Simulation summary

PET-OMAD-S (machine-learned potential) gives NiPt2Te6 [R-3, rhombohedral] a transverse speed of sound in a polycrystal of 1.776 km/s and an elastic Debye temperature of 206.4 K.

DFT-PBEsol predicts that Sr3CaN2Br2 [Pm, monoclinic] has a transverse speed of sound in a polycrystal of 2.650 km/s and an elastic Debye temperature of 308.4 K.

DFT-PBEsol gives Sc2InYN4 [P2/m, monoclinic] a transverse speed of sound in a polycrystal of 4.612 km/s and an elastic Debye temperature of 658.8 K.

DFT-r2SCAN gives magnesium molybdate [Cmcm, orthorhombic] a transverse speed of sound in a polycrystal of 3.375 km/s and an elastic Debye temperature of 472.8 K.

DFT-r2SCAN predicts that Ba2SeS2 [C2/m] has a transverse speed of sound in a polycrystal of 1.971 km/s and an elastic Debye temperature of 208.5 K.

DFT-PBEsol gives LaGaTe2 [Pmc21] a transverse speed of sound in a polycrystal of 2.248 km/s and an elastic Debye temperature of 243.8 K.

DFT-PBEsol gives Sc2CuAgSn2S6 [Cm, monoclinic] a transverse speed of sound in a polycrystal of 2.157 km/s and an elastic Debye temperature of 261.9 K.

DFT (LDA) predicts that Ba2SbAsO6 [Fm-3m, cubic] has a transverse speed of sound in a polycrystal of 3.380 km/s and an elastic Debye temperature of 470.6 K.

HISS predicts that Ba2SiGeSe6 [C2, monoclinic] has a transverse speed of sound in a polycrystal of 1.415 km/s and an elastic Debye temperature of 153.1 K.

DFT-r2SCAN gives VPd2Zn [Fmmm, orthorhombic] a transverse speed of sound in a polycrystal of 2.595 km/s and an elastic Debye temperature of 356.1 K.

PET-MAD-S 1.6 (machine-learned potential) gives La6Al3GaGe2 [C2] a transverse speed of sound in a polycrystal of 2.020 km/s and an elastic Debye temperature of 221.4 K.

DFT-PBEsol predicts that Au3AgNi2 [P4/mmm, tetragonal] has a transverse speed of sound in a polycrystal of 1.493 km/s and an elastic Debye temperature of 205.7 K.

DFT-HSE06 gives WPt2Cu [Pmmm, orthorhombic] a transverse speed of sound in a polycrystal of 2.500 km/s and an elastic Debye temperature of 342.4 K.

DFT-PBEsol gives Ag2CrInO4 [C2/m, monoclinic] (remark: not the ground state) a transverse speed of sound in a polycrystal of 2.285 km/s and an elastic Debye temperature of 325.8 K.

DFT-PBEsol gives Sn2GeSiO8 [Imm2, orthorhombic] a transverse speed of sound in a polycrystal of 3.970 km/s and an elastic Debye temperature of 604.4 K.

PET-OMAD-S (machine-learned potential) predicts that ZrTiAu8 [P4/m] has a transverse speed of sound in a polycrystal of 1.631 km/s and an elastic Debye temperature of 213.2 K.